Task: estimate the optB88-vdW result for Li2InGaTe4 (lithium indium gallium telluride) in I-4 (remark: doubtful: it includes the strain energy of another functional's geometry).
Answer: formation energy -0.64 eV per atom

Task: estimate the optB88-vdW result for the Sc-Au-Zn compound ScAuZn2 in Fm-3m (remark: doubtful: it includes the strain energy of another functional's geometry).
Answer: formation energy -0.49 eV per atom

Task: estimate the PBEsol result for LiAuS (lithium gold sulfide) in Cmcm.
Answer: formation energy -0.65 eV per atom

Task: estimate the TM result for Ga4NP2As in Pmm2.
Answer: formation energy -0.24 eV per atom

Task: estimate the r²SCAN+rVV10 result for Hf2PtSe2S2Te2 in Cm (remark: doubtful: it includes the strain energy of another functional's geometry).
Answer: formation energy -1.05 eV per atom

Q: What does PBEsol give for the Ru-Rh-Al compound Ru2RhAl3 in Cmmm?
A: The formation energy is -0.81 eV per atom.

Q: What does r²SCAN+rVV10 give for the Ta-Ru-Al compound TaRuAl in Imma?
A: The formation energy is -0.39 eV per atom.

Task: estimate the PBEsol result for Si4GePd3 in R3.
Answer: formation energy -0.20 eV per atom